First-principles data

At the r²SCAN level, As4 Mn3 (C2/m) shows a maximum atomic magnetic moment μ$_{max}$ of 3.34 μ_B, a μ$_{0M}$ of 0.85 T, an absolute value of the spin polarization at E$_{F}$ of 55 % and a lowest energy among non-FM spin configurations, referenced to FM of 29 meV per magnetic atom.
According to a calculation of effective masses (r²SCAN on HSE06's structure, without spin-orbit coupling), AgLu2CuSe4 (P3m1) (remark: or more) has a heaviest principal electron mass of 50 m_e.
According to r²SCAN, Au2BrF (Cmm2) has an electronic contribution to the dielectric constant of 6.26.
At the r²SCAN+rVV10 level, Bi2 C1 N2 O2 (Cmce) shows a crystallographic density D$_{x}$ of 8.49 g/cm^3, an energy above the convex hull of competing phases of 127 meV per atom and an E$_{coh}$ of 4.59 eV atom⁻¹.
According to r²SCAN, Cu1 Tl2 (Fm$\bar{3}$m) has an E$_{form}$ of 0.20 eV atom⁻¹.
At the r²SCAN with spin-orbit coupling level, kawazulite (Bi$_{2}$Te$_{2}$Se) shows an E$_{inv}$ (r2SCAN, negative for inverted bands) of -0.25 eV.
According to r²SCAN+rVV10, KAlH2F2 (Pc) has an E$_{form}$ of -1.95 eV atom⁻¹.
According to r²SCAN+rVV10, Ba1 Lu1 Te2 (R$\bar{3}$m) has a calculated bandgap energy of 0.00 eV.
According to r²SCAN, K2S3 (Cmc21) has an electronic contribution to the dielectric constant of 3.87.
According to r²SCAN+rVV10, Pb5Bi2S8 (P-3m1) has an E$_{form}$ of -0.58 eV atom⁻¹.
At the r²SCAN level, MoRuSi (Pnma) shows a net magnetic moment μ of 0.00 μB/atom.
At the r²SCAN, from the optical spectrum level, Ta1 Te4 (P4/mcc) shows an intraband plasma frequency of 2.42 eV.
At the r²SCAN+rVV10 level, Au1 Ba2 Mn2 P3 (P3m1) shows a net magnetic moment μ of 0.00 μB/atom.
According to r²SCAN+U, F1 O1 Ti1 (P4/mmm) has an E$_{form}$ of -3.33 eV atom⁻¹.
According to r²SCAN's bands with HSE06's correction to the gap (with spin-orbit coupling), Au2 S1 (Pbcm) (temperature: 300, carriers: holes, doping: 19) has a calculated fundamental gap including spin–orbit effects of 1.96 eV.
At the r²SCAN level, C2 Hf1 N4 (Pbcn) (remark: without LO-TO splitting) shows a highest-frequency Γ mode without LO–TO splitting of 2312 cm^-1.